Calculated properties

Task: estimate the PBEsol+DMFT result for Ba4MnCuSi6 in Fmm2 (remark: not the ground state).
Answer: max. long-lived d moment (PM state) 3.461 Bohr magnetons and largest instantaneous d-shell moment m_inst 3.586 Bohr magnetons

Task: estimate the PBEsol+DMFT result for Mn3P in I-4.
Answer: max. long-lived d moment (PM state) 0.735 Bohr magnetons, largest instantaneous d-shell moment m_inst 2.158 Bohr magnetons and mass enhancement factor 1.802

Task: estimate the PBEsol+DMFT result for Mn3NbCd8 in P3m1 (pressurized to 10 GPa).
Answer: max. long-lived d moment (PM state) 3.707 Bohr magnetons and largest instantaneous d-shell moment m_inst 3.779 Bohr magnetons

Task: estimate the PBEsol+DMFT result for CrCo2Te4 in C2/m.
Answer: max. long-lived d moment (PM state) 3.145 Bohr magnetons and largest instantaneous d-shell moment m_inst 3.433 Bohr magnetons

Q: What does PBEsol+DMFT give for V12PbAs3 in Fm-3?
A: The max. long-lived d moment (PM state) is 0.179 Bohr magnetons, the largest instantaneous d-shell moment m_inst is 1.883 Bohr magnetons and the mass enhancement factor is 1.302.

Q: What does PBEsol+DMFT give for BaCo2Si in P63/mmc?
A: The max. long-lived d moment (PM state) is 0.461 Bohr magnetons, the largest instantaneous d-shell moment m_inst is 1.415 Bohr magnetons and the mass enhancement factor is 1.718.

Task: estimate the PBEsol+DMFT result for Ru6Co in R-3m (pressurized to 1.5 GPa).
Answer: max. long-lived d moment (PM state) 0.516 Bohr magnetons, largest instantaneous d-shell moment m_inst 1.622 Bohr magnetons and mass enhancement factor 1.387

Task: estimate the PBEsol+DMFT result for ZrMoSi in I4/mmm.
Answer: max. long-lived d moment (PM state) 0.093 Bohr magnetons, largest instantaneous d-shell moment m_inst 1.724 Bohr magnetons and mass enhancement factor 1.056

Q: What does PBEsol+DMFT give for MnSn2 in I4/mcm ((110) in-plane biaxial strain of +1.2%)?
A: The max. long-lived d moment (PM state) is 3.097 Bohr magnetons and the largest instantaneous d-shell moment m_inst is 3.352 Bohr magnetons.

Q: What does PBEsol+DMFT give for MnFe5PtPd in Amm2?
A: The max. long-lived d moment (PM state) is 3.499 Bohr magnetons and the largest instantaneous d-shell moment m_inst is 3.674 Bohr magnetons.

Task: estimate the PBEsol+DMFT result for Nb2Co8NiTi in P3m1.
Answer: max. long-lived d moment (PM state) 0.364 Bohr magnetons, largest instantaneous d-shell moment m_inst 1.750 Bohr magnetons and mass enhancement factor 1.506

Q: What does PBEsol+DMFT give for Ba3SrFe2Se9 in P3m1 (remark: not the ground state)?
A: The max. long-lived d moment (PM state) is 2.856 Bohr magnetons and the largest instantaneous d-shell moment m_inst is 3.027 Bohr magnetons.

Task: estimate the PBEsol+DMFT result for Fe2CoAlC in P4/mmm.
Answer: max. long-lived d moment (PM state) 0.639 Bohr magnetons, largest instantaneous d-shell moment m_inst 1.817 Bohr magnetons and mass enhancement factor 1.882

Q: What does PBEsol+DMFT give for Nb2AgTe4 in P3m1?
A: The max. long-lived d moment (PM state) is 0.266 Bohr magnetons, the largest instantaneous d-shell moment m_inst is 1.776 Bohr magnetons and the mass enhancement factor is 1.179.

Task: estimate the PBEsol+DMFT result for Ir2Co in C2/m.
Answer: max. long-lived d moment (PM state) 0.683 Bohr magnetons, largest instantaneous d-shell moment m_inst 1.627 Bohr magnetons and mass enhancement factor 1.626

Q: What does PBEsol+DMFT give for Gd3Co2Zn in P4/mmm?
A: The max. long-lived d moment (PM state) is 0.421 Bohr magnetons, the largest instantaneous d-shell moment m_inst is 1.497 Bohr magnetons and the mass enhancement factor is 1.656.

Task: estimate the PBEsol+DMFT result for Ta2Cr3C2N3 in P3m1.
Answer: max. long-lived d moment (PM state) 0.333 Bohr magnetons, largest instantaneous d-shell moment m_inst 1.929 Bohr magnetons and mass enhancement factor 1.283

Q: What does PBEsol+DMFT give for Zr3CrAl2C2 in P3m1?
A: The max. long-lived d moment (PM state) is 1.058 Bohr magnetons, the largest instantaneous d-shell moment m_inst is 2.257 Bohr magnetons and the mass enhancement factor is 1.633.

Q: What does PBEsol+DMFT give for Fe13Ga3 in Amm2 (at 5 GPa)?
A: The max. long-lived d moment (PM state) is 2.250 Bohr magnetons and the largest instantaneous d-shell moment m_inst is 2.562 Bohr magnetons.

Q: What does PBEsol+DMFT give for MnFe4PdPt2 in Pmmm (in the MnFe4PdNi2 lattice)?
A: The max. long-lived d moment (PM state) is 2.352 Bohr magnetons and the largest instantaneous d-shell moment m_inst is 2.945 Bohr magnetons.

Task: estimate the PBEsol+DMFT result for VFe2S4 in Cm (remark: doubtful: the result may owe much to the strain of another method's geometry).
Answer: max. long-lived d moment (PM state) 0.443 Bohr magnetons, largest instantaneous d-shell moment m_inst 1.871 Bohr magnetons and mass enhancement factor 1.566

Q: What does PBEsol+DMFT give for AgCuO2 in P21/c (strained +5.4% in shear between [100] and [010])?
A: The max. long-lived d moment (PM state) is 0.095 Bohr magnetons, the largest instantaneous d-shell moment m_inst is 0.805 Bohr magnetons and the mass enhancement factor is 1.116.

Q: What does PBEsol+DMFT give for Y4Co3Pt in P4/mmm?
A: The max. long-lived d moment (PM state) is 0.547 Bohr magnetons, the largest instantaneous d-shell moment m_inst is 1.502 Bohr magnetons and the mass enhancement factor is 1.882.

Q: What does PBEsol+DMFT give for Na2Li2RhO4 in C2/m?
A: The max. long-lived d moment (PM state) is 0.773 Bohr magnetons and the largest instantaneous d-shell moment m_inst is 1.400 Bohr magnetons.